Calculated properties

DFT (r2SCAN) gives cubic CoIr₃ (Pm3̄m, No. 221) (remark: doubtful: it includes the strain energy of another functional's geometry) a mixing energy relative to Ir and Co in the Fm3̄m structure of 114.9 meV per atom.

r2SCAN+rVV10 gives tetragonal CoIr (P4/mmm, No. 123) (remark: doubtful: it includes the strain energy of another functional's geometry) a mixing energy relative to Ir and Co in the Fm3̄m structure of 111.7 meV per atom.